First-principles data

Fe8Ga (I4/mmm), (110) surface | DFT (r2SCAN) (remark: on the Fe side of (110), with the saddle 0.31 eV below the gas) | r²SCAN barrier height E_b for dissociative chemisorption of gaseous H2 0 eV